First-principles data

monoclinic lanthanum yttrium indium sulfide La2YIn3S6 (C2/m, monoclinic) by r²SCAN => atomic volume 27.9 A^3/atom